{"compound": "Ca2 Ni2 Re1", "space_group": "C2/m, no. 12", "method": "PET-OMat-S (machine-learned potential)", "formation energy [eV atom⁻¹]": 0.10}
{"compound": "Cd2N2SeS5", "space_group": "P1", "method": "HSE06+D3(BJ)", "formation energy [eV atom⁻¹]": 0.11}
{"compound": "Al3 N4 Y1", "space_group": "I4̄2m, no. 121", "method": "r2SCAN", "formation energy [eV atom⁻¹]": -1.48}
{"compound": "Cu1 Ga6 La1", "space_group": "P4/mmm, no. 123", "method": "PBEsol", "formation energy [eV atom⁻¹]": -0.42}
{"compound": "BaPtCd3", "space_group": "I4mm", "method": "r2SCAN+D3(BJ)", "formation energy [eV atom⁻¹]": -0.44}
{"compound": "In3 N1 P2", "space_group": "P3m1, no. 156", "method": "r2SCAN", "formation energy [eV atom⁻¹]": -0.11}
{"compound": "MgAg2SnTe4", "space_group": "I-4", "method": "r2SCAN", "formation energy [eV atom⁻¹]": -0.39}
{"compound": "CsNO₂ (caesium nitrite)", "space_group": "Imm2, no. 44", "method": "MACE-MPA-0 (machine-learned potential)", "remark": "doubtful: it relaxed to a cell whose proportions differ from the given one's by over 8%", "formation energy [eV atom⁻¹]": -1.12, "expt.": "CsNO2 (cubic, Pm-3m): formation enthalpy -369.4 kJ/mol (298 K)"}
{"compound": "Ge1 Si1 Ti1", "space_group": "P4/mmm, no. 123", "method": "LAK", "formation energy [eV atom⁻¹]": -0.13}
{"compound": "Ge1 Hf2 Nb1", "space_group": "P4/mmm, no. 123", "method": "HSE06", "formation energy [eV atom⁻¹]": -0.37}
{"compound": "Cd2Be2SeTe3", "space_group": "P3m1", "method": "r2SCAN+rVV10", "formation energy [eV atom⁻¹]": -0.42}
{"compound": "Ga1 Ni6 Ta1", "space_group": "P4/mmm, no. 123", "method": "PBEsol", "formation energy [eV atom⁻¹]": -0.40}
{"compound": "As2 Sb1 Sn1", "space_group": "Cm, no. 8", "method": "HSE06", "remark": "doubtful: it includes the strain energy of another functional's geometry", "formation energy [eV atom⁻¹]": 0.02}
{"compound": "Mg2 Sc1 Y3", "space_group": "P4/mmm, no. 123", "method": "r2SCAN+rVV10", "remark": "doubtful: it includes the strain energy of another functional's geometry", "formation energy [eV atom⁻¹]": -0.06}
{"compound": "Pb2 Se3 Te1 Zn2", "space_group": "R3m, no. 160", "method": "PET-OMAD-S (machine-learned potential)", "formation energy [eV atom⁻¹]": -0.38}
{"compound": "Cd1 Cl2 O2 Pb2", "space_group": "C2/m, no. 12", "method": "r2SCAN+rVV10", "formation energy [eV atom⁻¹]": -1.44}
{"compound": "Hf4 W1", "space_group": "I4/m, no. 87", "method": "optB88-vdW", "formation energy [eV atom⁻¹]": 0.06}
{"compound": "Al7 P5 Sb2", "space_group": "R3m, no. 160", "method": "r2SCAN+SOC", "remark": "doubtful: it includes the strain energy of another functional's geometry", "formation energy [eV atom⁻¹]": -0.54}
{"compound": "Ge1 Mg4 Rh2 Sn1", "space_group": "P6̄m2, no. 187", "method": "LDA", "remark": "doubtful: it includes the strain energy of another functional's geometry", "formation energy [eV atom⁻¹]": -0.47}
{"compound": "Ag1 Au1 Mg2", "space_group": "Fm3̄m, no. 225", "method": "PET-OMAD-S (machine-learned potential)", "formation energy [eV atom⁻¹]": -0.44}
{"compound": "Cs1 La1 Se2", "space_group": "R3̄m, no. 166", "method": "r2SCAN-L", "formation energy [eV atom⁻¹]": -2.01}
{"compound": "Ba2 Ca1 O3 S3 Zn3", "space_group": "R3, no. 146", "method": "WC", "remark": "doubtful: it includes the strain energy of another functional's geometry", "formation energy [eV atom⁻¹]": -1.81}
{"compound": "CaCu3Ge", "space_group": "P4mm", "method": "PET-OMat-S (machine-learned potential)", "formation energy [eV atom⁻¹]": -0.20}
{"compound": "NaBiTe2", "space_group": "R-3m", "method": "r2SCAN", "formation energy [eV atom⁻¹]": -0.65}